When NH2N adsorbed on Ru(10-11) is calculated with rev-vdW-DF2, the shortest bond from adsorbate N to surface Ru is 2.12 Å, the N-N bond length within the adsorbate is 1.40 Å and the longest N-H bond length within the adsorbate is 1.03 Å.